Simulation summary

DFT-r2SCAN predicts that Gd7RuI12 (R-3) (remark: doubtful: the cell isn't fully relaxed) has a ΔHf of -1.6 eV atom⁻¹.
DFT-HSE06 gives Sn3TeSe3 (P21/m, monoclinic) (remark: doubtful: it includes the strain energy of another functional's geometry) a ΔHf of -0.3 eV atom⁻¹.
GAM predicts that V3Cr2Ru (P4/mmm, tetragonal) (remark: doubtful: it includes the strain energy of another functional's geometry) has a ΔHf of -0.1 eV atom⁻¹.
r²SCAN+SOC predicts that IrPt2S6 (C2/m, monoclinic) (remark: doubtful: it includes the strain energy of another functional's geometry) has a ΔHf of -0.4 eV atom⁻¹.
r²SCAN-L gives UPt5 (F-43m) (remark: doubtful: it includes the strain energy of another functional's geometry) a ΔHf of -0.6 eV atom⁻¹.
r²SCAN+rVV10 predicts that ScNiSn (P-62m, hexagonal) has a ΔHf of -0.7 eV atom⁻¹.
DFT-r2SCAN gives ZrVMoGa4 (I-4m2, tetragonal) a ΔHf of -0.4 eV atom⁻¹.
rev-vdW-DF2 predicts that ZrO2I2 (P-1, triclinic) (remark: doubtful: it relaxed to a cell whose proportions differ from the given one's by over 8%) has a ΔHf of -1.6 eV atom⁻¹.
r²SCAN+D3(BJ)-ATM gives Sr3Bi2 (R-3) (remark: doubtful: it includes the strain energy of another functional's geometry) a ΔHf of -1.1 eV atom⁻¹.
DFT-PBEsol predicts that Sr4Au2N (I4/mmm, tetragonal) has a ΔHf of -0.6 eV atom⁻¹.
DFT-PBEsol gives Y3NiAlS7 (P63, hexagonal) a ΔHf of -1.6 eV atom⁻¹.
DFT-HSE06 predicts that MnAsSe (P21/c, monoclinic) (remark: doubtful: it includes the strain energy of another functional's geometry) has a ΔHf of 0.1 eV atom⁻¹.
MS-B86bl gives Ta6FeAl2 (P-62m) a ΔHf of -0.1 eV atom⁻¹.
optB88-vdW gives TaMo3Se6Te2 (P-6m2, hexagonal) (remark: doubtful: it includes the strain energy of another functional's geometry) a ΔHf of -0.5 eV atom⁻¹.
DFT-r2SCAN predicts that Na2Tl3Br5 (C2/m) has a ΔHf of -1.4 eV atom⁻¹.
DFT-PBEsol predicts that Hf4ZnGa (P4/mcc, tetragonal) has a ΔHf of -0.3 eV atom⁻¹.